Relaxed structures from a DFT study of H2O adsorbed on Ru(0001) precovered with 1.3 cod per nm²

They can include metastable forms and reference structures, such as a clean host or a free molecule. Learned potentials proposed many of the starting structures, and made any amorphous part.

A slab (C16H26ORu100), relaxed in rev-vdW-DF2 with the first 50 atoms held:
143
Lattice="13.5531 0 0 -6.7765 11.7373 0 0 0 25" pbc="T T F"
Ru 0 1.565 6
Ru 2.711 1.565 6
Ru 5.421 1.565 6
Ru 8.132 1.565 6
Ru 10.842 1.565 6
Ru -1.355 3.912 6
Ru 1.355 3.912 6
Ru 4.066 3.912 6
Ru 6.777 3.912 6
Ru 9.487 3.912 6
Ru -2.711 6.26 6
Ru 0 6.26 6
Ru 2.711 6.26 6
Ru 5.421 6.26 6
Ru 8.132 6.26 6
Ru -4.066 8.607 6
Ru -1.355 8.607 6
Ru 1.355 8.607 6
Ru 4.066 8.607 6
Ru 6.776 8.607 6
Ru -5.421 10.955 6
Ru -2.711 10.955 6
Ru 0 10.955 6
Ru 2.711 10.955 6
Ru 5.421 10.955 6
Ru 1.355 0.782 8.138
Ru 4.066 0.782 8.138
Ru 6.777 0.782 8.138
Ru 9.487 0.782 8.138
Ru 12.198 0.782 8.138
Ru 0 3.13 8.138
Ru 2.711 3.13 8.138
Ru 5.421 3.13 8.138
Ru 8.132 3.13 8.138
Ru 10.843 3.13 8.138
Ru -1.355 5.477 8.138
Ru 1.355 5.477 8.138
Ru 4.066 5.477 8.138
Ru 6.777 5.477 8.138
Ru 9.487 5.477 8.138
Ru -2.711 7.825 8.138
Ru 0 7.825 8.138
Ru 2.711 7.825 8.138
Ru 5.421 7.825 8.138
Ru 8.132 7.825 8.138
Ru -4.066 10.172 8.138
Ru -1.355 10.172 8.138
Ru 1.355 10.172 8.138
Ru 4.066 10.172 8.138
Ru 6.777 10.172 8.138
Ru 5.429 1.55 10.283
Ru -0.019 1.552 10.278
Ru 2.722 1.572 10.28
Ru 8.134 1.56 10.273
Ru 10.858 1.558 10.266
Ru -1.349 3.911 10.266
Ru 1.366 3.907 10.288
Ru 4.063 3.914 10.26
Ru 6.778 3.913 10.27
Ru 9.482 3.916 10.259
Ru -2.703 6.26 10.266
Ru 0.001 6.256 10.278
Ru 2.714 6.264 10.274
Ru 5.423 6.257 10.275
Ru 8.137 6.26 10.275
Ru -4.062 8.605 10.257
Ru -1.345 8.632 10.275
Ru 1.352 8.603 10.26
Ru 4.067 8.607 10.265
Ru 6.781 8.593 10.258
Ru -2.695 10.941 10.264
Ru -0.018 10.939 10.259
Ru -5.426 10.959 10.265
Ru 2.732 10.963 10.271
Ru 5.428 10.969 10.271
Ru 6.808 0.843 12.325
Ru 2.744 3.128 12.333
Ru 5.434 3.139 12.331
Ru 8.09 3.14 12.324
Ru 0.029 3.173 12.326
Ru -1.362 5.483 12.318
Ru 4.087 5.479 12.332
Ru 6.788 5.471 12.335
Ru 9.504 5.484 12.328
Ru -2.748 7.768 12.323
Ru 2.761 7.833 12.317
Ru 5.417 7.798 12.329
Ru 8.116 7.801 12.32
Ru -4.066 10.12 12.335
Ru 4.033 10.123 12.317
Ru 6.793 10.136 12.349
Ru 1.383 10.166 12.346
Ru 1.35 0.835 12.352
Ru 4.098 0.813 12.37
Ru 9.503 0.769 12.363
Ru 10.868 3.174 12.357
Ru 1.347 5.471 12.359
Ru -0.009 7.805 12.364
Ru 12.218 0.786 12.824
Ru -1.349 10.164 12.825
H 1.274 0.531 14.249
H 3.812 0.601 14.235
H 9.507 1.113 14.212
H 10.6 3.104 14.181
H 0.225 8.009 14.246
H 1.398 9.953 14.2
H 6.965 10.235 14.207
H -4.136 10.357 14.163
C 11.357 2.202 14.318
C -2.982 10.176 14.315
C 0.25 10.159 14.336
C 6.221 11.129 14.337
C 0.143 0.661 14.426
C 10.65 0.939 14.382
C -0.484 8.909 14.408
C -2.259 11.43 14.397
H 2.063 4.609 14.702
O 1.584 5.471 14.724
H 2.313 6.134 14.707
H 4.718 9.744 14.925
H 7.468 0.411 14.951
H -0.733 3.598 14.976
H -3.468 8.208 14.955
C -1.173 2.655 15.347
C -2.865 9.053 15.334
C 5.16 10.675 15.326
C 0.112 11.292 15.341
C 5.441 0.009 15.57
C -0.057 1.629 15.59
C -1.423 8.58 15.564
C 4.049 11.71 15.552
H 5.429 1.095 15.746
H -1.42 7.49 15.719
H 3.099 11.182 15.726
H 0.89 2.161 15.772
H 11.866 2.91 16.295
H -3.335 9.363 16.29
H 5.638 10.398 16.287
H 0.586 11.004 16.301
H 11.02 0.565 16.463
H -0.261 1.038 16.5
H -1.006 9.028 16.484
H -1.754 11.275 16.477

A slab (C16H26ORu100), relaxed in rev-vdW-DF2 with the first 50 atoms held:
143
Lattice="13.5531 0 0 -6.7765 11.7373 0 0 0 25" pbc="T T F"
Ru 0 1.565 6
Ru 2.711 1.565 6
Ru 5.421 1.565 6
Ru 8.132 1.565 6
Ru 10.842 1.565 6
Ru -1.355 3.912 6
Ru 1.355 3.912 6
Ru 4.066 3.912 6
Ru 6.777 3.912 6
Ru 9.487 3.912 6
Ru -2.711 6.26 6
Ru 0 6.26 6
Ru 2.711 6.26 6
Ru 5.421 6.26 6
Ru 8.132 6.26 6
Ru -4.066 8.607 6
Ru -1.355 8.607 6
Ru 1.355 8.607 6
Ru 4.066 8.607 6
Ru 6.776 8.607 6
Ru -5.421 10.955 6
Ru -2.711 10.955 6
Ru 0 10.955 6
Ru 2.711 10.955 6
Ru 5.421 10.955 6
Ru 1.355 0.782 8.138
Ru 4.066 0.782 8.138
Ru 6.777 0.782 8.138
Ru 9.487 0.782 8.138
Ru 12.198 0.782 8.138
Ru 0 3.13 8.138
Ru 2.711 3.13 8.138
Ru 5.421 3.13 8.138
Ru 8.132 3.13 8.138
Ru 10.843 3.13 8.138
Ru -1.355 5.477 8.138
Ru 1.355 5.477 8.138
Ru 4.066 5.477 8.138
Ru 6.777 5.477 8.138
Ru 9.487 5.477 8.138
Ru -2.711 7.825 8.138
Ru 0 7.825 8.138
Ru 2.711 7.825 8.138
Ru 5.421 7.825 8.138
Ru 8.132 7.825 8.138
Ru -4.066 10.172 8.138
Ru -1.355 10.172 8.138
Ru 1.355 10.172 8.138
Ru 4.066 10.172 8.138
Ru 6.777 10.172 8.138
Ru 8.141 1.567 10.244
Ru -0.016 1.578 10.255
Ru 2.716 1.564 10.266
Ru 5.436 1.569 10.281
Ru 10.837 1.575 10.257
Ru -1.36 3.913 10.284
Ru 1.358 3.909 10.274
Ru 4.061 3.913 10.266
Ru 6.789 3.912 10.289
Ru 9.482 3.906 10.28
Ru -2.704 6.261 10.269
Ru -0.003 6.26 10.284
Ru 2.708 6.266 10.281
Ru 5.421 6.259 10.272
Ru 8.128 6.27 10.28
Ru -4.064 8.633 10.263
Ru -1.355 8.62 10.27
Ru 1.36 8.608 10.268
Ru 4.064 8.605 10.268
Ru 6.782 8.62 10.275
Ru -5.399 10.947 10.262
Ru -2.735 10.948 10.274
Ru 2.711 10.947 10.266
Ru -0.005 10.963 10.28
Ru 5.426 10.964 10.269
Ru 9.511 0.755 12.326
Ru 12.188 0.776 12.306
Ru 0.04 3.105 12.312
Ru 2.725 3.141 12.322
Ru 5.375 3.161 12.323
Ru -1.343 5.489 12.331
Ru 4.086 5.476 12.331
Ru 6.741 5.505 12.329
Ru 9.466 5.48 12.314
Ru 0.023 7.846 12.323
Ru 5.403 7.825 12.331
Ru 2.723 7.853 12.335
Ru 1.341 10.141 12.328
Ru -1.28 10.173 12.328
Ru 4.093 10.162 12.325
Ru 6.709 10.174 12.324
Ru 1.33 0.805 12.355
Ru 4.092 0.794 12.371
Ru 6.795 0.782 12.35
Ru 1.357 5.478 12.365
Ru -2.652 7.845 12.352
Ru 8.081 7.85 12.37
Ru 8.117 3.154 12.46
Ru 10.88 3.165 12.485
Ru -4.057 10.178 12.825
H 9.575 0.312 14.194
H 3.781 0.897 14.249
H 1.512 0.95 14.196
H -2.844 7.674 14.176
H 8.382 7.719 14.231
H 7.112 1.286 14.332
C 8.038 1.944 14.296
H 9.351 5.755 14.265
C -3.271 8.766 14.322
C -4.871 11.583 14.324
C 10.931 4.209 14.414
C -4.72 8.777 14.396
C -3.422 11.567 14.406
H -1.717 4.866 14.467
C 11.257 2.821 14.61
C 7.7 3.318 14.588
H -1.216 2.652 14.73
H 6.617 3.474 14.706
H 2.29 4.961 14.745
O 1.464 5.496 14.699
H 1.766 6.428 14.784
C 9.203 1.163 14.876
H 6.733 10.992 14.936
C 9.737 4.953 14.978
H -1.329 9.336 14.966
C -2.363 9.432 15.345
C -5.79 10.905 15.328
C 10.456 1.835 15.447
C 8.486 4.242 15.503
C 8.09 9.424 15.562
C -2.682 10.916 15.572
H 8.78 0.515 15.673
H 11.139 1.001 15.685
H 7.153 8.872 15.732
H -1.742 11.464 15.743
H 7.794 5.051 15.796
H 10.12 5.601 15.795
H -2.396 8.871 16.3
H -5.776 11.466 16.285
H 10.211 2.3 16.418
H 8.731 3.713 16.441
H -4.853 9.299 16.474
H -3.291 11.05 16.484

A slab (C16H26ORu100), relaxed in rev-vdW-DF2 with the first 50 atoms held:
143
Lattice="13.5531 0 0 -6.7765 11.7373 0 0 0 25" pbc="T T F"
Ru 0 1.565 6
Ru 2.711 1.565 6
Ru 5.421 1.565 6
Ru 8.132 1.565 6
Ru 10.842 1.565 6
Ru -1.355 3.912 6
Ru 1.355 3.912 6
Ru 4.066 3.912 6
Ru 6.777 3.912 6
Ru 9.487 3.912 6
Ru -2.711 6.26 6
Ru 0 6.26 6
Ru 2.711 6.26 6
Ru 5.421 6.26 6
Ru 8.132 6.26 6
Ru -4.066 8.607 6
Ru -1.355 8.607 6
Ru 1.355 8.607 6
Ru 4.066 8.607 6
Ru 6.776 8.607 6
Ru -5.421 10.955 6
Ru -2.711 10.955 6
Ru 0 10.955 6
Ru 2.711 10.955 6
Ru 5.421 10.955 6
Ru 1.355 0.782 8.138
Ru 4.066 0.782 8.138
Ru 6.777 0.782 8.138
Ru 9.487 0.782 8.138
Ru 12.198 0.782 8.138
Ru 0 3.13 8.138
Ru 2.711 3.13 8.138
Ru 5.421 3.13 8.138
Ru 8.132 3.13 8.138
Ru 10.843 3.13 8.138
Ru -1.355 5.477 8.138
Ru 1.355 5.477 8.138
Ru 4.066 5.477 8.138
Ru 6.777 5.477 8.138
Ru 9.487 5.477 8.138
Ru -2.711 7.825 8.138
Ru 0 7.825 8.138
Ru 2.711 7.825 8.138
Ru 5.421 7.825 8.138
Ru 8.132 7.825 8.138
Ru -4.066 10.172 8.138
Ru -1.355 10.172 8.138
Ru 1.355 10.172 8.138
Ru 4.066 10.172 8.138
Ru 6.777 10.172 8.138
Ru -0.001 1.558 10.265
Ru 2.709 1.562 10.272
Ru 5.441 1.568 10.288
Ru 8.135 1.588 10.261
Ru 10.848 1.573 10.263
Ru -1.35 3.915 10.27
Ru 1.363 3.902 10.283
Ru 4.068 3.894 10.268
Ru 6.794 3.903 10.265
Ru 9.474 3.894 10.272
Ru -2.709 6.251 10.264
Ru 0.008 6.26 10.278
Ru 2.715 6.281 10.264
Ru 5.419 6.266 10.265
Ru 8.138 6.256 10.26
Ru -4.062 8.605 10.276
Ru -1.353 8.605 10.269
Ru 1.37 8.593 10.265
Ru 4.056 8.593 10.283
Ru 6.785 8.611 10.27
Ru -2.71 10.949 10.275
Ru 2.717 10.936 10.265
Ru -5.418 10.954 10.268
Ru 0 10.958 10.258
Ru 5.422 10.952 10.268
Ru 6.76 0.718 12.316
Ru 1.33 0.789 12.331
Ru 9.507 0.771 12.336
Ru 12.227 0.751 12.323
Ru 0.007 3.138 12.332
Ru 2.699 3.107 12.326
Ru 1.322 5.421 12.325
Ru -1.347 5.472 12.327
Ru 4.035 5.453 12.334
Ru 6.823 5.506 12.336
Ru 9.519 5.538 12.324
Ru -2.708 7.804 12.332
Ru 8.148 7.851 12.323
Ru -4.062 10.145 12.33
Ru -1.373 10.184 12.319
Ru 1.372 10.173 12.344
Ru 4.101 10.228 12.32
Ru 6.796 10.186 12.339
Ru 4.079 0.766 12.356
Ru 5.418 3.106 12.36
Ru 10.877 3.149 12.372
Ru -0.016 7.783 12.377
Ru 5.453 7.839 12.363
Ru 8.145 3.126 12.822
Ru 2.721 7.808 12.827
H 9.714 0.87 14.186
H 10.816 2.838 14.248
H 5.474 3.419 14.237
H 4.216 5.519 14.182
H 6.586 5.451 14.166
H -0.01 8.132 14.23
H 1.11 10.096 14.166
C 8.959 1.755 14.331
C 7.325 4.544 14.314
C 3.485 6.423 14.335
H 5.343 7.524 14.271
C 1.864 9.198 14.319
C 9.679 3.013 14.4
C 6.614 3.285 14.406
C 4.215 7.673 14.432
C 1.134 7.948 14.385
O 3.926 0.681 14.712
H 2.987 0.978 14.739
H -2.901 11.435 14.727
H 7.444 0.388 14.942
H 2.006 5.02 14.937
H 8.78 5.957 14.953
H 3.329 10.588 14.981
C 7.915 1.305 15.341
C 8.36 5.006 15.329
C 2.434 5.96 15.331
C 2.882 9.65 15.354
C 9.499 4 15.55
C 1.305 6.976 15.549
C 6.819 2.346 15.591
C 4.005 8.634 15.598
H 10.443 4.55 15.686
H 0.358 6.436 15.698
H 5.872 1.83 15.805
H 4.945 9.174 15.785
H 8.408 1.014 16.291
H 7.859 5.248 16.288
H 2.919 5.699 16.293
H 2.367 9.905 16.303
H 7.058 2.958 16.478
H 9.335 3.421 16.476
H 1.481 7.566 16.466
H 3.799 8.034 16.502

A slab (C16H26ORu100), relaxed in rev-vdW-DF2 with the first 50 atoms held:
143
Lattice="13.5531 0 0 -6.7765 11.7373 0 0 0 25" pbc="T T F"
Ru 0 1.565 6
Ru 2.711 1.565 6
Ru 5.421 1.565 6
Ru 8.132 1.565 6
Ru 10.842 1.565 6
Ru -1.355 3.912 6
Ru 1.355 3.912 6
Ru 4.066 3.912 6
Ru 6.777 3.912 6
Ru 9.487 3.912 6
Ru -2.711 6.26 6
Ru 0 6.26 6
Ru 2.711 6.26 6
Ru 5.421 6.26 6
Ru 8.132 6.26 6
Ru -4.066 8.607 6
Ru -1.355 8.607 6
Ru 1.355 8.607 6
Ru 4.066 8.607 6
Ru 6.776 8.607 6
Ru -5.421 10.955 6
Ru -2.711 10.955 6
Ru 0 10.955 6
Ru 2.711 10.955 6
Ru 5.421 10.955 6
Ru 1.355 0.782 8.138
Ru 4.066 0.782 8.138
Ru 6.777 0.782 8.138
Ru 9.487 0.782 8.138
Ru 12.198 0.782 8.138
Ru 0 3.13 8.138
Ru 2.711 3.13 8.138
Ru 5.421 3.13 8.138
Ru 8.132 3.13 8.138
Ru 10.843 3.13 8.138
Ru -1.355 5.477 8.138
Ru 1.355 5.477 8.138
Ru 4.066 5.477 8.138
Ru 6.777 5.477 8.138
Ru 9.487 5.477 8.138
Ru -2.711 7.825 8.138
Ru 0 7.825 8.138
Ru 2.711 7.825 8.138
Ru 5.421 7.825 8.138
Ru 8.132 7.825 8.138
Ru -4.066 10.172 8.138
Ru -1.355 10.172 8.138
Ru 1.355 10.172 8.138
Ru 4.066 10.172 8.138
Ru 6.777 10.172 8.138
Ru 6.786 8.61 10.245
Ru -0.004 1.576 10.281
Ru 2.716 1.568 10.267
Ru 5.421 1.566 10.275
Ru 8.129 1.57 10.281
Ru 10.842 1.565 10.267
Ru -1.348 3.924 10.276
Ru 1.358 3.938 10.264
Ru 4.065 3.923 10.269
Ru 6.782 3.916 10.277
Ru 9.488 3.914 10.273
Ru -2.708 6.27 10.274
Ru 0.024 6.254 10.262
Ru 2.686 6.255 10.272
Ru 5.419 6.269 10.283
Ru 8.132 6.251 10.263
Ru -4.071 8.619 10.257
Ru -1.371 8.618 10.252
Ru 1.362 8.605 10.267
Ru 4.081 8.612 10.279
Ru -5.427 10.949 10.28
Ru -2.716 10.955 10.288
Ru 0.005 10.955 10.27
Ru 2.709 10.954 10.27
Ru 5.434 10.954 10.289
Ru 1.335 0.786 12.313
Ru 4.102 0.795 12.341
Ru 6.772 0.765 12.332
Ru 9.499 0.765 12.329
Ru 12.16 0.812 12.332
Ru 5.434 3.135 12.322
Ru 10.845 3.13 12.323
Ru -1.419 5.48 12.324
Ru 4.139 5.477 12.325
Ru 6.749 5.466 12.321
Ru 9.527 5.485 12.32
Ru -2.72 7.818 12.306
Ru 5.443 7.823 12.349
Ru 8.156 7.798 12.329
Ru -1.303 10.167 12.316
Ru 1.362 10.202 12.329
Ru 4.024 10.2 12.32
Ru 8.137 3.142 12.367
Ru -0.05 3.156 12.371
Ru 2.772 3.15 12.352
Ru -0.024 7.85 12.354
Ru 2.739 7.837 12.371
Ru -4.028 10.209 12.477
Ru 6.764 10.197 12.464
Ru 1.364 5.483 12.827
H 0.252 3.029 14.236
H 2.579 2.984 14.179
H 8.229 7.376 14.209
H 2.431 7.947 14.246
H 0.161 7.995 14.194
H 1.238 1.084 14.254
C 2.154 4.076 14.324
C 0.556 6.892 14.325
C 6.697 9.009 14.315
H 3.722 0.188 14.44
C 0.705 4.087 14.4
C 2.006 6.878 14.403
H 5.774 8.352 14.35
C -3.963 11.269 14.395
C -3.635 9.882 14.6
C 6.363 10.384 14.597
H 9.012 2.518 14.746
O 8.169 3.023 14.685
H -2.553 9.715 14.715
H 5.281 10.545 14.717
H 7.464 2.341 14.766
H -1.391 6.308 14.947
C 7.865 8.229 14.891
C 1.627 0.281 14.966
H 4.097 4.641 14.969
C 3.062 4.743 15.345
C -0.359 6.218 15.334
C -4.43 8.902 15.448
C -6.398 11.313 15.502
C -0.036 4.735 15.567
C 2.75 6.23 15.567
H -0.975 4.186 15.737
H 3.693 6.774 15.73
H 7.447 7.587 15.696
H -3.746 8.068 15.688
H 13.243 0.388 15.794
H 2.019 0.933 15.776
H 3.025 4.186 16.303
H -0.337 6.779 16.29
H -4.667 9.373 16.418
H -6.148 10.789 16.442
H 0.574 4.607 16.479
H 2.147 6.37 16.482
